We ran HSE06 on r²SCAN geometries on an O atom (bonded to 3 In at 2.03 to 2.15 Å) in low-density amorphous structure of InGaZnO4 at 4.75 grams per cubic centimetre (melt-quench model no. 6, without defects) (remark: such values missed their lab check; a learned potential made the glass) and found that its ¹⁷O quadrupole coupling constant (C_Q) is 6.20 MHz.